Crystal & Symmetry & System & Theory & Result \\
\hline
LaCeIr2Ga6 & Amm2 & -1% biaxial strain in the (001) plane & DFT (r2SCAN) & volume 19 A^3/atom \\
InGa4AlP6 & P3m1 & - & DFT (PBEsol) & polycrystalline shear wave velocity 3.391 km/s; Debye temperature from elastic wave velocities 406.8 K \\